Calculated properties

Q: What does ωB97M-V//ωB97X-D3(BJ) give for the gas-phase dissociation AlMe2(dmp)⁺ → AlMe(dmp)⁺ + CH3 (dmp: 3-dimethylaminopropyl) (remark: not checked against measurements)?
A: The dissociation energy at 0 K is 0.87 eV.

Q: What does PBEsol on rescaled r2SCAN geometries give for B bound to the Al vacancy in trinickel aluminide (space group Pm-3m) (B next to 8 Ni, including the vacancy's formation, B taken from α-rhombohedral B, removed Al referred to the pure element) (remark: not checked against measurements; run without spin, though r2SCAN would give the crystal moments)?
A: The solution energy (without zero-point energy) is 2.39 eV.

Task: estimate the r2SCAN+rVV10 result for the reaction Si-C + HF → Si-F + H-C of one molecule with one Si-C bond in hydrogen-free a-SiOC containing 9 at.% carbon (Si42C10O64 cell) (at one 1.97 Å bond picked for a low transition state, with the attacked Si bonded to 2 O and 2 C, and the leaving C to 4 Si at angles of 84°, 104° and 129° to the bond, in the product) (remark: the glass is a bond-switching model).
Answer: Bader charge of the attacked Si 3.12 e, Bader charge of the leaving C -2.21 e, Bader charge of the molecule's F -0.85 e and Bader charge of the transferred H 0.16 e

Task: estimate the scalar-relativistic ωB97M-V result for a neutral Fe atom interacting with a second neutral Fe atom in vacuum (lowest electronic state found, relative to the separate atoms) (remark: not checked against measurements).
Answer: interaction energy (1.2 Å apart) 19.10 eV, interaction energy (1.3 Å apart) 11.61 eV, interaction energy (1.4 Å apart) 7.764 eV, interaction energy (1.5 Å apart) 5.185 eV, interaction energy (1.6 Å apart) 3.406 eV and interaction energy (1.8 Å apart) 1.390 eV

Q: What does ωB97X-D3(BJ) give for gaseous SnFCl2 (name: dichlorofluorotin)?
A: The Hirshfeld charge on the Sn atom is 0.60 e, the Hirshfeld charge on the F atom is -0.28 e, the Hirshfeld charge on each Cl atom is -0.16 e, the Hirshfeld spin population on the Sn atom is 0.60, the Hirshfeld spin population on the F atom is 0.09 and the Hirshfeld spin population on each Cl atom is 0.15.

Q: What does PBE0-D3(BJ)//ωB97X-D3(BJ) give for the gas-phase dissociative ionization e⁻ + SnCl2(thf) → SnCl2 + THF⁺ + 2 e⁻ (thf: tetrahydrofuran) (remark: not checked against measurements)?
A: The thermochemical threshold energy at 0 K is 9.89 eV.

Q: What does r2SCAN+rVV10 give for the band of the antisymmetric Si-O stretch of O bonded to two Si (one mode per cell) at the reacting site after the step O-H* + Si(nPr)Cl3 → O-SiCl3* + C3H8 on Q³ α-cristobalite SiO2(101) surface (4.9 SiOH nm⁻²) (1.6 nm² cell) (remark: such values missed their lab check in r2SCAN+rVV10; the product may have lower forms)?
A: The harmonic wavenumber is 1125 cm-1 and the harmonic wavenumber with D in place of H is 1124 cm-1.

Task: estimate the r2SCAN result for the coherent twin boundary with (111) as the twin plane in indium antimonide (space group F-43m) (a rotation twin).
Answer: expansion normal to the fault 0.007 Å and step in an electron's potential energy across the fault (going towards the cation face) 0.000 eV

Q: What does PBE0-D3(BJ)//ωB97X-D3(BJ) give for the gas-phase dissociative ionization e⁻ + BHEt → BH + C2H5⁺ + 2 e⁻ (remark: not checked against measurements)?
A: The thermochemical threshold energy at 0 K is 11.87 eV.

Q: What does optB88-vdW//rev-vdW-DF2 give for CH2NH2* dissociation into CHNH2* and H* on the Si-terminated C49-TiSi2(021) surface (a < c < b) (remark: not checked against measurements)?
A: The reaction energy (each species adsorbed separately) is 0.51 eV.

Task: estimate the harmonic transition-state theory on optB88-vdW//rev-vdW-DF2 result for the reaction SiCl2I* → SiClI* + Cl* on Si-terminated tetragonal MoSi2(112) (remark: the same calculation in rev-vdW-DF2 missed its lab check on barriers; the saddle has no imaginary mode on a rigid slab).
Answer: log10 of the forward rate constant in s⁻¹ (200 °C) 10.0, log10 of the forward rate constant in s⁻¹ (300 °C) 10.4, log10 of the forward rate constant in s⁻¹ (400 °C) 10.7 and log10 of the backward rate constant in s⁻¹ (300 °C, per site at unit coverages) 7.5

Q: What does LAK on r2SCAN geometries give for an O atom (bonded to 1 Ga and 3 Zn; 2.99 Å from the defect) at an O vacancy holding one H (charge -1; as H on metal; the missing O was bonded to 2 In and 1 Zn; nearest metals In at 1.8 Å, In at 1.8 Å, Zn at 2.0 Å, Ga at 3.0 Å and Ga at 3.4 Å) in amorphous InGaZnO4 generated with a cooling rate of 3 K/ps (remark: such values missed their lab check; a learned potential made the glass; metals trap two of the electrons, and in HSE06 such forms are almost never as stable as charge +1)?
A: The quadrupole coupling C_Q of ¹⁷O is 3.08 MHz.

Q: What does r2SCAN molecular dynamics give for a recoiling C atom in SiC (space group F-43m) (bonded to 4 Si, 184-atom cell at 0 K, kicked about 3° off [110], 33° from pointing at a bonded neighbour, on a line that passes 0.2 Å from the C atom 3.1 Å ahead) (remark: not checked against measurements)?
A: The threshold displacement energy (for any lasting damage) is 23.7 eV and the threshold displacement energy (for a Frenkel pair, not necessarily of the struck atom) is 26.0 eV.

Q: What does HSE06 on r2SCAN+rVV10 geometries give for antipolar Pbca ZrO2 co-doped with 12.5% Y on the cation sublattice and 6.25% F on the anion sublattice (stress-free, one quasi-random Zr28Y4O60F4 cell) (remark: not checked against measurements)?
A: The calculated band gap (counting any defect levels) is 5.5 eV.

Task: estimate the LAK + Boltzmann transport with a constant mean free path result for Zr2CuGe4 (space group Cmcm) (r2SCAN structure, axes c < a < b) (remark: not checked against measurements).
Answer: transverse orbital magnetoresistance Δρ/ρ (averaged over three axes, with field times mean free path at 100 T nm) 3.4 %, transverse orbital magnetoresistance Δρ/ρ (averaged over three axes, with field times mean free path at 1000 T nm) 76 %, longitudinal orbital magnetoresistance Δρ/ρ (averaged over three axes, with field times mean free path at 100 T nm) 1.7 % and longitudinal orbital magnetoresistance Δρ/ρ (averaged over three axes, with field times mean free path at 1000 T nm) 20 %

Task: estimate the HSE06 result for Sn_i migration in monoclinic zirconium dioxide (path: the lowest for long-range travel along one line, charge 0) (remark: not checked against measurements).
Answer: migration barrier 2.09 eV

Q: What does r2SCAN ΔSCF on r2SCAN+rVV10 geometries give for a surface Al atom (bonded to 3 N, and to Cl of the adsorbate; 2.0 Å below the adsorbate-free surface's top heavy atom) beside reacted SiCl4 (split into Cl3H2NSi (with NH2 from the slab, with no bond to the surface) and Cl (on Al)) on AlN(0001) with NH2 (θ = 3/4) and NH3 (θ = 1/4) coadsorbed on separate top-layer Al atoms (coverage 1.00 per nm²) (remark: its lab check passed, but had no case like this; the slab has an unscreened polarization field; the slab's own field lowers the top's lines by roughly 0.55 eV against the substrate's; other products may be lower)?
A: The core-level Al 2p3/2 binding-energy shift (relative to the substrate's own line) is 0.12 eV and the initial-state part of the Al 2p3/2 shift (relative to the substrate's own line) is 0.08 eV.

Q: What does ωB97M-V/C-PCM//B3LYP-D4 give for acid hydrolysis of the Nb–O bond in the Nb2O5 cluster model NbO(OH)2-ONbO(OH)2 by aqueous H3O⁺ (3 further explicit waters, etchant at 1 mol/L, hydrolysis) (remark: this method missed its lab check; the change with temperature is unreliable; rough, as its top isn't a saddle; the metal has fewer neighbors than in many solids, so may react far more easily than its film; the metal may hold too few waters; ωB97M-V's barriers on metals are below measured ones; forms with a further bridge, which can be much lower, were left out)?
A: The log10 of the Eyring rate per bond in s⁻¹ (80 °C, 1 mol/L of etchant) is 1.8 and the log10 of the Eyring rate per bond in s⁻¹ (160 °C, 1 mol/L of etchant) is 3.3.

Q: What does r2SCAN+rVV10 give for one CO molecule in B/P co-doped amorphous silica (3 B and 2 P per 14 Si, Si28B6P4O75 supercell) (at one cell's bottleneck, in a ring of 7 Si, 2 B and 9 O atoms, centred 2.34 Å from the nearest atom of the undisturbed glass, closest contact C to O 2.61 Å, at the transition state) (remark: the glass is a bond-switching model)?
A: The harmonic wavenumber of the guest with the glass held still (highest mode) is 2150 cm-1, the harmonic wavenumber of the guest with the glass held still (2nd highest mode) is 270 cm-1, the harmonic wavenumber of the guest with the glass held still (3rd highest mode) is 210 cm-1, the harmonic wavenumber of the guest with the glass held still (4th highest mode) is 180 cm-1 and the harmonic wavenumber of the guest with the glass held still (5th highest mode) is 140 cm-1.

Task: estimate the r2SCAN ΔSCF on r2SCAN+rVV10 geometries result for a C atom (in C3H9Si; bonded to 3 H and Si, and to W of the surface; one of 2 alike) of reacted SiHMe3 (split into C3H9Si (on W) and H (on W)) on W(110) (clean surface) (coverage 0.88 per nm²) (remark: not checked against measurements; other products may be lower).
Answer: core-level C 1s binding-energy shift (relative to C bonded to 3 H and Si in gaseous SiHMe3, after adding the adsorbate-free surface's work function) -1.15 eV, initial-state part of the C 1s shift (relative to C bonded to 3 H and Si in gaseous SiHMe3, after adding the adsorbate-free surface's work function) 1.78 eV and final-state (screening) part of the C 1s shift (relative to C bonded to 3 H and Si in gaseous SiHMe3, after adding the adsorbate-free surface's work function) -2.93 eV

Task: estimate the PBE0-D3(BJ)//ωB97X-D3(BJ) result for the gas-phase dissociative ionization e⁻ + MoEtCl4 → MoCl4⁺ + C2H5 + 2 e⁻ (remark: not checked against measurements).
Answer: thermochemical threshold energy at 0 K 9.71 eV

Task: estimate the binary-encounter-Bethe (BEB) theory on Hartree-Fock orbitals with an ωB97M-V threshold result for gaseous GaMe2(CH2SiMe3) (name: dimethyl(trimethylsilylmethyl)gallium) (remark: not checked against measurements).
Answer: total electron-impact ionization cross section at 70 eV 23.5 Å², total electron-impact ionization cross section at 100 eV 22.7 Å², total electron-impact ionization cross section at 200 eV 17.9 Å², total electron-impact ionization cross section at 500 eV 10.6 Å² and total electron-impact ionization cross section at 1000 eV 6.45 Å²

Task: estimate the HISS + transition-state theory with r2SCAN prefactors result for H interstitial in amorphous In2O3 (mean over sites) (remark: a learned potential made the glass; not checked against measurements; in r2SCAN it would probably ionise first at most sites; a larger cell would probably lower r2SCAN's barrier at some sites).
Answer: log10 of the lowest-barrier hop's rate per second (charge -1, H moves among the metals, at 100 °C) 1.7, log10 of the lowest-barrier hop's rate per second (charge -1, H moves among the metals, at 250 °C) 5.0 and log10 of the lowest-barrier hop's rate per second (charge -1, H moves among the metals, at 400 °C) 6.8

Q: What does r2SCAN-D4//ωB97X-D3(BJ) give for the gas-phase dissociation Ni(OH)(Me-amd) → Ni(OH) + Me-amd (Me-amd: N,N'-dimethylacetamidinato) (remark: not checked against measurements)?
A: The bond dissociation energy at 0 K is 3.77 eV.